tetragonal Fe$_2$LaKO$_6$ (P4/mmm, tetragonal), neutral La vacancy, 40-site supercell by PBEsol -> density of states within about 0.4 eV of the Fermi energy 0.367 states/eV per atom, spin polarization ratio near the Fermi energy -13.58 %, largest local magnetic moment (spin contribution) 2.505 μ_B
Zr2Pd9Ge (P4/mmm), Ti substituting for Zr, 1 in 4 by r²SCAN+rVV10+SOC -> ΔE$_{sub}$ 0.8 eV
Bi2Si3O9 (P63/m), Ir substituting for Bi, 1 in 4 by r²SCAN+rVV10 (remark: doubtful: it includes the strain energy of another functional's geometry) -> ΔE$_{sub}$ 4.6 eV
tetragonal Pd$_6$TaMg (P4/mmm, tetragonal), neutral Ta vacancy, 32-site supercell by PBEsol -> density of states within about 0.4 eV of the Fermi energy 0.782 states/eV per atom
monoclinic ZnMg$_2$N$_2$(100) surface (C2/m, monoclinic), 9.3 Å thick by HSE06 -> E$_{vac}$ − E$_{VBM}$ 5.2 eV
tetragonal AlCu$_2$Ag (P4mm, tetragonal) by SevenNet-0 (machine-learned potential) (remark: doubtful: it relaxed to a cell whose proportions differ from the given one's by over 8%) -> lowest zone-center optical phonon frequency (negative if imaginary) 105.8 cm-1
orthorhombic GaCr$_2$V$_2$Se$_8$(110) surface (Imm2, orthorhombic), 10.1 Å thick by HSE06 (remark: doubtful: this k-mesh is coarse for a metal) -> E$_{vac}$ − E$_{VBM}$ 6.1 eV
Au5Sn (R32), (10-10) surface, 8.8 Å film by HISS -> density of states within about 0.2 eV of the Fermi energy 0.228 states/eV per atom